DFT results

We ran r²SCAN+rVV10 on CrGeS3 (space group P21/m) (at 600 K) and found that its median speed (heat carriers along the worst direction) is 1.7 km/s and its median lifetime (heat carriers along the worst direction) is 24 ps.